Simulation summary

the gas-phase ligand exchange Sc(MeCp)3 + AlH3 → ScH(MeCp)2 + AlH2(MeCp) was studied in collision-limit rate theory on ωB97M-V//ωB97X-D3(BJ) (remark: not checked against measurements; no saddle was found, and the real rate may be far lower; the pair may be trapped as a complex), where its decadic logarithm of an upper limit on the probability that a collision results in reaction at 100 °C in the high-pressure limit equals -0.2 and its decadic logarithm of an upper limit on the probability that a collision results in reaction at 200 °C in the high-pressure limit equals -0.1.